- ordered CaPd2Si0.5Ge0.5As [Amm2]: rVV10 (remark: doubtful: it includes the strain energy of another functional's geometry) excess enthalpy over a mechanical mixture of I4mm CaPd2SiAs and I4mm CaPd2GeAs -0.340 meV/atom